First-principles data

CCSD(T)//ωB97X-D3(BJ) predicts that the gas-phase dissociative ionization e⁻ + Si(O)MeF → SiOF⁺ + CH3 + 2 e⁻ (remark: not checked against measurements) has a thermochemical threshold energy at 0 K of 13.78 eV. rev-vdW-DF2//r²SCAN+rVV10 predicts that SiMe3(NHSiMe3) adsorbed on α-quartz SiO2(0001) with 9.7 geminal silanols per nm² (associative (non-dissociative) adsorption at 0.70 nm⁻²) (remark: the same calculation in r2SCAN+rVV10 missed its lab check) has an adsorption energy (negative if bound) of -0.67 eV.